{"formula": "CaPdF4 (calcium palladium fluoride)", "sg": "I4/mcm, #140", "xc": "evGW@r2SCAN", "remark": "doubtful", "calculated widest gap near the Fermi level [eV]": 6.192}
{"formula": "Ge3SiC4", "sg": "P-6m2", "case": "neutral Si vacancy, 32-atom cell, from the pure elements", "xc": "r2SCAN+D3(BJ)", "formation energy [eV]": 8.0}
{"formula": "Sc2MoSi2 (scandium molybdenum silicide)", "sg": "P4/mbm, #127", "case": "(100) surface plane, 13.3 Å film", "xc": "r2SCAN", "surface energy [J/m2]": 2.3}
{"formula": "In2Pd4SnSbBi2", "sg": "Cm, #8", "xc": "r2SCAN", "bulk modulus [GPa]": 88}
{"formula": "Sn2Ge8Se5STe4", "sg": "Amm2, #38", "xc": "r2SCAN", "volume [Å³/atom]": 26}
{"formula": "InAl4P2As3", "sg": "Cm, #8", "case": "(010) surface plane, 8.0 Å film", "xc": "r2SCAN+D3(BJ)", "remark": "doubtful: it includes the strain energy of another functional's geometry", "surface energy [J/m2]": 1.0}
{"formula": "intermetallic Fe2Pt3Ni3", "sg": "F222, #22", "case": "neutral Pt vacancy defect (VPt) (next to 4 Fe, 6 Ni and 2 Pt), 32-atom cell", "xc": "vdW-DF2", "density of states within about 0.4 eV of the Fermi level [states/eV per atom]": 1.021, "spin polarisation near the Fermi level [%]": -51.59, "net spin moment of the cell [μB]": 35.41, "largest spin moment on one atom [μB]": 2.971}
{"formula": "cotunnite hafnia", "case": "As substituting for O (AsO) (3-fold site), 1 in 16", "xc": "DD-PBE0", "calculated widest gap near the Fermi level [eV]": 1.760, "calculated gap between filled and empty levels [eV]": 1.760, "net spin moment of the cell [μB]": 1, "largest spin moment on one atom [μB]": 0.390, "experimental value": "undoped HfO2 (phase not stated): band gap 5.8 eV (approximate)"}
{"formula": "Ti6Al2O", "sg": "P-3m1", "case": "(0001) surface, 4.6 Å film", "xc": "vdW-DF-C09", "work function [eV]": 4.1}
{"formula": "D022 VAl3", "sg": "I4/mmm", "case": "Sb substituting for Al (site 2 of 2), 1 in 27", "xc": "r2SCAN", "remark": "doubtful: the average over energy may be far from the value at the Fermi level itself, and can even change the other way", "density of states within about 0.4 eV of the Fermi level [states/eV per atom]": 0.332}
{"formula": "intermetallic Ru2IrCuAl2", "sg": "P4/mmm, #123", "xc": "PET-MAD-S 1.6 (machine-learned potential)", "bulk modulus [GPa]": 212}
{"formula": "indium monoxide (InO)", "sg": "I4/mmm, #139", "xc": "BLYP", "bulk modulus [GPa]": 72}